Calculated properties

rev-vdW-DF2 run on fragmentation of adsorbed SiClN(CH3)2 into N(CH3)2 and SiCl adspecies on Si-terminated CoSi2(111) finished: r(N···Si) of the scissile bond in the transition structure = 2.47 Å, modulus of the imaginary harmonic frequency of the transition structure on a rigid slab = 76 1/cm, q_Bader(ads) at the TS = -0.48 e, zero-point energy correction to the forward activation energy = -0.04 eV
r2SCAN ΔSCF on r2SCAN+rVV10 geometries run on clean TiN(100), surface Ti atom (bonded to 5 N, and to N of the adsorbate; level with the adsorbate-free surface's top heavy atom; one of 3 alike) beside intact adsorbed HfCp(NMe2)3, adsorbate coverage of 0.86 per nm² (remark: its lab check passed, but had no case like this) finished: binding energy offset of the titanium 2p3/2 photoemission peak from the substrate's own peak = 0.18 eV, initial-state contribution to the substrate-referenced titanium 2p3/2 binding-energy shift = 0.26 eV, Ti 2p3/2 final-state shift vs. the substrate line = -0.08 eV